## V3Nb2Si4(20-1) (space group P21/c)
DFT (r2SCAN) results
surface energy: 2.31 J/m²

## Ge7Si25(021) (space group P1)
DFT (r2SCAN) results
remark: may be polar
surface energy: 1.56 J/m²

## SnSrTeO6(10-11) (space group P312)
DFT (r2SCAN) results
remark: may be polar
surface energy: 1.06 J/m²

## Li2AuGa (space group F-43m), (210) surface
DFT (r2SCAN) results
surface energy: 0.97 J/m²

## GaMg2AgTe4(110) (space group I-42m)
DFT (r2SCAN) results
surface energy: 0.33 J/m²

## luzonite-type Ga3InP4(210)
DFT (r2SCAN) results
remark: may be polar
surface energy: 1.08 J/m²

## Ho6WO12 (space group R-3), (0001) surface
DFT (r2SCAN) results
surface energy: 0.94 J/m²

## SnAlAgSe4(110) (space group I-4)
r2SCAN+rVV10 results
surface energy: 0.68 J/m²

## Sc2CaO4(100) (space group Pnma)
DFT (r2SCAN) results
surface energy: 1.33 J/m²

## Cd3Au2Ba(20-1) (space group C2/m)
DFT (r2SCAN) results
surface energy: 0.59 J/m²

## Bi2BaO6(0001) (space group P-31m)
DFT (r2SCAN) results
remark: perhaps lowered by a distortion
surface energy: 1.47 J/m²

## HgMg3Te4(11-23) (space group R3m)
r2SCAN+rVV10 results
surface energy: 0.49 J/m²

## Fe3Zr2Ge(20-21) (space group P63/mmc)
DFT (r2SCAN) results
surface energy: 2.23 J/m²

## CdOHBr(10-12) (space group P63mc)
r2SCAN+rVV10 results
remark: perhaps lowered by a distortion
surface energy: 0.50 J/m²

## V2MgO6(110) (space group P-1)
r2SCAN+U results
surface energy: 0.50 J/m²

## SnZrSe4(010) (space group Imm2)
DFT (r2SCAN) results
surface energy: 0.20 J/m²

## sphalerite (ZnS), (110) face
r2SCAN+rVV10 results
surface energy: 0.69 J/m²

## Zr3Y2Si4(001) (space group P41212)
DFT (r2SCAN) results
surface energy: 1.73 J/m²

## Ag5Mg(100) (space group Cmmm)
DFT (r2SCAN) results
surface energy: 1.01 J/m²

## Sr2SbCl(10-17) (space group R-3m)
DFT (r2SCAN) results
surface energy: 0.35 J/m²

## AlCuTeS(110) (space group I212121)
DFT (r2SCAN) results
surface energy: 0.40 J/m²

## Zn16AgY2(10-11) (space group R3m)
DFT (r2SCAN) results
surface energy: 1.26 J/m²

## InZnSr3(10-3) (space group P21/m)
DFT (r2SCAN) results
surface energy: 0.52 J/m²

## Ge2AsTe6(20-1) (space group C2/c)
r2SCAN+rVV10 results
surface energy: 0.32 J/m²